Relaxed structures from a DFT study of these cases:
- atomic F on the Nb(110) surface; 1.6 F atoms/nm²
- subsurface interstitial F under the Nb(110) surface; 1.6 F atoms/nm²
- inward diffusion of F at the Nb(110) surface; 1.6 F atoms/nm²
- outward diffusion of F at the Nb(110) surface; 1.6 F atoms/nm²
- the transition state for diffusion of F into the Nb(110) surface; 1.6 F atoms/nm²

They can include metastable forms, forms that only their symmetry keeps from distorting, and reference structures, such as a clean host or a free molecule. Many lattices were held, and may come from another functional. Learned potentials proposed many of the starting structures, and made any amorphous part.

A slab (1 F and 48 Nb atoms), relaxed in rev-vdW-DF2 with the first 16 atoms held:
49
Lattice="8.0564 0 0 -2.6855 7.5957 0 0 0 25.1" pbc="T T F"
Nb 4.028 0 5.5
Nb 6.714 0.949 5.5
Nb 1.343 1.899 5.5
Nb 4.028 2.848 5.5
Nb -1.343 3.798 5.5
Nb 1.343 4.747 5.5
Nb 4.028 5.697 5.5
Nb -1.343 6.646 5.5
Nb 0 0 7.826
Nb 2.686 0.949 7.826
Nb 5.371 1.899 7.826
Nb 0 2.848 7.826
Nb 2.686 3.798 7.826
Nb 5.371 4.747 7.826
Nb 0 5.697 7.826
Nb 2.686 6.646 7.826
Nb 3.996 2.803 10.124
Nb -1.32 3.792 10.11
Nb 4.014 5.717 10.11
Nb 6.718 0.97 10.164
Nb 1.329 1.891 10.194
Nb 1.361 4.758 10.164
Nb -1.335 6.657 10.167
Nb 1.339 7.58 10.194
Nb 5.224 4.541 12.223
Nb 0.024 0.074 12.512
Nb 5.397 1.879 12.515
Nb 0.022 2.894 12.516
Nb 2.657 3.816 12.515
Nb 0.061 5.744 12.512
Nb 2.72 6.683 12.516
Nb 2.714 0.991 12.567
F -1.96 5.776 13.674
Nb 4.13 0.099 14.944
Nb 6.779 1.03 14.928
Nb 1.4 2.03 14.944
Nb 4.089 2.936 14.894
Nb -1.279 3.857 14.923
Nb 1.395 4.837 14.928
Nb 4.06 5.777 14.923
Nb -1.145 6.928 15.216
Nb 0.047 0.157 17.25
Nb 2.81 1.128 17.244
Nb 5.468 2.041 17.179
Nb 0.059 2.92 17.187
Nb 2.785 3.938 17.179
Nb 5.431 4.836 17.159
Nb 0.13 5.795 17.25
Nb 2.731 6.727 17.188

A slab (1 F and 48 Nb atoms), relaxed in rev-vdW-DF2 with the first 16 atoms held:
49
Lattice="8.0564 0 0 -2.6855 7.5957 0 0 0 25.1" pbc="T T F"
Nb 4.028 0 5.5
Nb 6.714 0.949 5.5
Nb 1.343 1.899 5.5
Nb 4.028 2.848 5.5
Nb -1.343 3.798 5.5
Nb 1.343 4.747 5.5
Nb 4.028 5.697 5.5
Nb -1.343 6.646 5.5
Nb 0 0 7.826
Nb 2.686 0.949 7.826
Nb 5.371 1.899 7.826
Nb 0 2.848 7.826
Nb 2.686 3.798 7.826
Nb 5.371 4.747 7.826
Nb 0 5.697 7.826
Nb 2.686 6.646 7.826
Nb 1.317 1.918 10.111
Nb 1.371 7.577 10.111
Nb 6.714 0.949 10.159
Nb 4.026 2.844 10.153
Nb 6.697 3.81 10.18
Nb 1.344 4.747 10.159
Nb 4.046 5.684 10.18
Nb -1.338 6.651 10.153
Nb 2.688 0.95 12.274
Nb 8.045 0.003 12.495
Nb 5.387 1.896 12.496
Nb -0.026 2.869 12.503
Nb 2.681 3.809 12.495
Nb 5.374 4.747 12.541
Nb 0.011 5.684 12.495
Nb 2.718 6.625 12.504
F 2.691 0.948 14.38
Nb 6.719 0.948 14.91
Nb 4.015 2.821 14.899
Nb 6.667 3.833 14.899
Nb 1.348 4.746 14.91
Nb 4.085 5.659 14.899
Nb -1.318 6.672 14.899
Nb 1.072 2.093 14.991
Nb 1.625 7.4 14.992
Nb 0.054 0.033 17.157
Nb 5.33 1.864 17.158
Nb 2.675 3.74 17.158
Nb 5.377 4.746 17.161
Nb 0.022 5.751 17.158
Nb 2.692 0.949 17.321
Nb -0.098 2.921 17.27
Nb 2.797 6.571 17.271

A slab (1 F and 48 Nb atoms), relaxed in rev-vdW-DF2 with the first 16 atoms held:
49
Lattice="8.0564 0 0 -2.6855 7.5957 0 0 0 25.1" pbc="T T F"
Nb 4.028 0 5.5
Nb 6.714 0.949 5.5
Nb 1.343 1.899 5.5
Nb 4.028 2.848 5.5
Nb -1.343 3.798 5.5
Nb 1.343 4.747 5.5
Nb 4.028 5.697 5.5
Nb -1.343 6.646 5.5
Nb 0 0 7.826
Nb 2.686 0.949 7.826
Nb 5.371 1.899 7.826
Nb 0 2.848 7.826
Nb 2.686 3.798 7.826
Nb 5.371 4.747 7.826
Nb 0 5.697 7.826
Nb 2.686 6.646 7.826
Nb 4.029 0.001 10.148
Nb 6.715 0.952 10.15
Nb 4.03 2.85 10.15
Nb 1.34 1.9 10.153
Nb -1.343 3.798 10.158
Nb 1.339 4.747 10.152
Nb 4.03 5.695 10.153
Nb -1.342 6.643 10.152
Nb 2.683 0.95 12.461
Nb 5.374 1.904 12.476
Nb -0.003 2.849 12.482
Nb 2.681 3.799 12.476
Nb 5.372 4.745 12.482
Nb -0.001 5.696 12.486
Nb 2.687 6.644 12.46
Nb -2.683 7.593 12.476
Nb 4.029 0.002 14.794
Nb 6.715 0.947 14.81
Nb 1.344 1.893 14.798
Nb 4.024 2.85 14.81
Nb 1.342 4.754 14.806
Nb 4.021 5.697 14.798
Nb -1.337 6.648 14.806
Nb 6.712 3.796 14.852
Nb 0.016 0.006 17.029
Nb 5.324 1.834 17.024
Nb 2.685 3.816 17.029
Nb 2.667 0.957 17.061
Nb -0.001 2.832 17.105
Nb 5.355 4.742 17.105
Nb 0.051 5.77 17.065
Nb 2.697 6.632 17.061
F -0.971 4.326 18.47

A slab (1 F and 48 Nb atoms), relaxed in rev-vdW-DF2 with the first 16 atoms held:
49
Lattice="8.0564 0 0 -2.6855 7.5957 0 0 0 25.1" pbc="T T F"
Nb 4.028 0 5.5
Nb 6.714 0.949 5.5
Nb 1.343 1.899 5.5
Nb 4.028 2.848 5.5
Nb -1.343 3.798 5.5
Nb 1.343 4.747 5.5
Nb 4.028 5.697 5.5
Nb -1.343 6.646 5.5
Nb 0 0 7.826
Nb 2.686 0.949 7.826
Nb 5.371 1.899 7.826
Nb 0 2.848 7.826
Nb 2.686 3.798 7.826
Nb 5.371 4.747 7.826
Nb 0 5.697 7.826
Nb 2.686 6.646 7.826
Nb 4.033 2.844 10.133
Nb 1.339 4.749 10.133
Nb 6.728 0.939 10.169
Nb 1.355 1.914 10.159
Nb -1.342 3.797 10.156
Nb 4.018 5.68 10.158
Nb -1.356 6.655 10.17
Nb 1.344 7.594 10.156
Nb 2.687 3.796 12.399
Nb 2.694 0.961 12.487
Nb 5.42 1.863 12.46
Nb 0.013 2.857 12.487
Nb 5.362 4.734 12.487
Nb -0.045 5.727 12.461
Nb 2.681 6.629 12.487
Nb -2.684 7.593 12.507
F 2.689 3.794 14.848
Nb 6.786 0.896 14.858
Nb 1.336 1.881 14.868
Nb 4.375 2.602 14.881
Nb -1.339 3.794 14.874
Nb 1.003 4.986 14.88
Nb 4.042 5.707 14.868
Nb -1.409 6.691 14.858
Nb 1.346 7.592 14.874
Nb 2.707 0.98 17.133
Nb 0.031 2.869 17.133
Nb 2.691 3.793 17.118
Nb 5.347 4.715 17.133
Nb 2.675 6.607 17.133
Nb -2.681 7.59 17.135
Nb 5.469 1.828 17.225
Nb -0.09 5.759 17.224
